{"compound": "cubic Cs3AlCl6", "space_group": "Fm-3m", "method": "LDA", "depth of absorption at 30.4 nm by TDDFT [nm]": 180.8, "depth of absorption at 58.4 nm by TDDFT [nm]": 12.4, "reflectance at 30.4 nm by TDDFT [%]": 0.32, "reflectance at 58.4 nm by TDDFT [%]": 6.9, "depth of absorption at 30.4 nm over that at 58.4 nm": 14.5}
{"compound": "HfSb2Se5", "space_group": "P-3m1", "method": "r2SCAN+D4", "density-of-states mass of the electrons [mₑ]": 2.24, "electrons' least distance to the next band, among the states near their edge [eV]": 0.78, "electron mass in the lightest direction [mₑ]": 0.45, "electron mass in the heaviest direction [mₑ]": 3.79, "electrons' distance to the next band at their edge [eV]": 0.87, "density-of-states mass of the holes [mₑ]": 1.21}
{"compound": "NaTmTi2O6", "space_group": "Pmn21", "method": "r2SCAN+rVV10", "lowest optical vibration at Γ [cm⁻¹]": 99, "highest vibration at Γ, with the longitudinal shift [cm⁻¹]": 822}
{"compound": "Sr(N3)2", "space_group": "R-3m", "method": "HSE06, on the structure from r2SCAN", "electronic permittivity in HSE06": 2.71}
{"compound": "trigonal Mg2Zr2Se2S3", "space_group": "P-3m1", "method": "r²SCAN", "density [g/cm³]": 4.37, "energy above competing phases [meV/atom]": 113, "cohesive energy [eV/atom]": 4.77, "states at Fermi level [per eV per atom]": 0.37}
{"compound": "monoclinic LiSiF5", "space_group": "C2/c", "method": "r2SCAN+rVV10", "magnetic moment [μB per atom]": 0.0}
{"compound": "Cs2RbBiF6", "space_group": "Fm-3m", "method": "r²SCAN", "electronic permittivity": 2.26, "lowest optical vibration at Γ [cm⁻¹]": -77, "highest vibration at Γ, with the longitudinal shift [cm⁻¹]": 469}
{"compound": "rhombohedral Ga4GeSiS4", "space_group": "R3m", "method": "DD-r2SCANH with spin-orbit coupling", "excess of the least direct gap over the band gap by DD-r2SCANH [eV]": 0.00}
{"compound": "tetragonal AcVO4", "space_group": "I4_1/amd", "method": "r²SCAN", "density [g/cm³]": 5.79, "cohesive energy [eV/atom]": 6.55}
{"compound": "cubic La2(O2)3", "space_group": "Pm-3", "method": "r²SCAN", "formation energy [eV per atom]": -2.2}
{"compound": "rhombohedral TiNbN2", "space_group": "R-3m", "method": "r²SCAN", "formation energy [eV per atom]": -1.5}
{"compound": "orthorhombic Sc3AuBe3Si2", "space_group": "Cmcm", "method": "r²SCAN", "formation energy [eV per atom]": -0.6}